Crystal	Space group	Case	Theory	Remark	Result
BiSb3S3Te3	-	two-dimensional structure	PBEsol	-	ionization energy 5.17 eV
(11-20) YAgOSe surface	No. 166	slab thickness = 9.9 Å	HISS	-	ionization energy 5.83 eV
In4Al2P3Sb2As	No. 146	-	PBEsol	-	energy of mixing from In4Al2P3As3 and In4Al2P3Sb3 in the R3 structure 5.856 meV/atom
ScNiC2	P4/nmm	-	r2SCAN+rVV10	-	volume 10.1 Å³/atom
B2 CaPd	-	neutral B interstitial, Ca-rich limit, 32-atom supercell	SevenNet-l3i5 (machine-learned potential)	-	formation energy 0.97 eV
(110) Fe4Co3Pd surface	No. 141	slab thickness = 8.1 Å	r2SCAN	-	surface energy 2.21 J/m2
Cd2Zn4S3Se3	No. 156	neutral Zn-on-Se antisite defect (site 1 of 3), 48-site supercell, all Δμ = 0 relative to the elemental phases	r2SCAN	-	formation energy 4.61 eV
GaAl4PAs4	Imm2	-	PET-MAD-S 1.6 (machine-learned potential)	-	volume 22.4 Å³/atom
KLi2F3	I4/mmm	-	PET-MAD-S 1.6 (machine-learned potential)	-	volume 11.4 Å³/atom
HfPt3Pd4	No. 12	Ta on the Hf site, substituted fraction x = 1/4	HSE06	-	density of states within about 0.4 eV of the Fermi level 0.485 states/eV per atom
Tl2ZrBr6	No. 12	-	optB88-vdW	-	hole mass (harmonic mean over directions) 1.372 m_e
SnGeSi14	No. 119	neutral Si vacancy (next to 1 Ge and 3 Si), 32-site supercell, all Δμ = 0 relative to the elemental phases	r2SCAN	-	formation energy 3.53 eV
InAl2Sb3	No. 6	neutral In-on-Al antisite defect (site 1 of 4), 48-site supercell	GW (G0W0@r2SCAN)	-	calculated widest gap near the Fermi level 1.449 eV; calculated gap between filled and empty levels 1.449 eV
BeZnSe2	P-4m2	neutral Be-on-Zn antisite, 32-atom cell	r2SCAN	-	mean outward shift of the defect site's first shell of neighbours -0.154 Å; largest shift of a host atom 0.154 Å
(001) WGe2 surface	No. 62	slab thickness = 8.5 Å	PBEsol	-	surface energy 2.61 J/m2
Cs2CaCd2S4	No. 12	-	HSE06	-	shortest distance between two atoms 2.469 Å
Fr8Pd4SbAs3	No. 44	-	r2SCAN	-	formation energy -0.41 eV/atom
(010) Cd3ZnS3Se surface	No. 8	slab thickness = 6.1 Å	HISS	doubtful: it includes the strain energy of another functional's geometry	surface energy 0.40 J/m2
Nb2Ni2GeSi	No. 26	-	r2SCAN+rVV10	-	volume 13.7 Å³/atom
Cd3HgZn3S7	No. 160	neutral Cd vacancy (site 2 of 3), 42-site supercell	r2SCAN	-	mean outward shift of the defect site's first shell of neighbours -0.169 Å; largest shift of a host atom 0.220 Å
Y3Ni6Al2	No. 229	-	GAM	-	density of states within about 0.4 eV of the Fermi level 0.647 states/eV per atom
C	No. 166	substitutional S dopant (site 2 of 2), substituted fraction x = 1/52	r2SCAN+rVV10	-	lattice constant a 2.465 Å; lattice constant c 21.14 Å; mean distance from the doped site to its 3 nearest neighbours 1.720 Å; change in volume per atom 4.219 %
Ag2B2SSe3	C2	-	PBEsol+D3(BJ)	doubtful: it includes the strain energy of another functional's geometry	formation energy -0.10 eV/atom
(11-20) BaMoF6 surface	No. 148	slab thickness = 15.9 Å	r2SCAN	doubtful: the smearing may have much effect on the result	ionization energy 4.96 eV